DFT results

We ran HSE06 hybrid DFT on Ti on Zr's site in ZrO2 (Pca21) and found that its shortest Ti–O bond length, q = -2 is 2.16 Å and its magnitude of the Ti displacement from its lattice site for defect charge -2 is 0.07 Å.